Simulation summary

Cu2HgGeS4 in #1 | GGA-PBEsol | energy of formation -0.3 eV/atom
HfW4Si3C8 in #156, +3% (0001) biaxial strain, out-of-plane dimension fixed | GGA-PBEsol | density of states within about 0.4 eV of the Fermi level 0.475 states/eV per atom | energy relative to the unstrained cell 31.27 meV/atom | mean in-plane stress, positive in tension 12.90 GPa
SrPd3Li2 in #191 | SCAN | calculated band gap 0.0 eV
Ti8Co3Ag in #123 | PET-OMat-S (machine-learned potential) | bulk modulus 130 GPa
SnGe5C2 in #25 | HSE | calculated band gap 0.0 eV
Sr2Ti2Sb2OF2 in #139, +2% (001) biaxial strain, out-of-plane dimension fixed | optB88-vdW | density of states within about 0.2 eV of the Fermi level 0.454 states/eV per atom | energy relative to the unstrained cell 9.895 meV/atom | mean in-plane stress, positive in tension 3.733 GPa
PtGe in #194, using the ZrGe cell parameters | GGA-PBEsol | density of states within about 0.2 eV of the Fermi level 0.496 states/eV per atom
Co2AgSn4 in #166 | OFR2 (remark: doubtful: it includes the strain energy of another functional's geometry) | energy of formation 0.0 eV/atom
MgZnC in #93 | r²SCAN | volume 12 Å³/atom
CaYSe2 in #194 | GGA-PBEsol | energy of formation -1.9 eV/atom
LaYbH2O4 in Pm, -0.8% biaxial strain in the (100) plane | RS-DDH (remark: 4f levels left out) | calculated smallest direct gap 6.335 eV | median energy of the optical transitions 12.42 eV
Fe3As in Pm-3n | r²SCAN | volume 12 Å³/atom
Al4P3Sb in #115 | DD-RSH-CAM | calculated band gap 1.3 eV
YOCl in #166 | HSE06+D3 | elastic constant C33 31.91 GPa | elastic constant C44 5.00 GPa | Poisson's ratio (Hill average) 0.293
La2Pd2Ag in Cmmm, -1% biaxial strain in the (001) plane | GGA-PBEsol | density of states within about 0.2 eV of the Fermi level 0.690 states/eV per atom | energy relative to the unstrained cell 1.859 meV/atom | mean in-plane stress, positive in tension -1.217 GPa
Mo3Pt5 in #25 | WC (remark: doubtful: it includes the strain energy of another functional's geometry) | energy of formation -0.2 eV/atom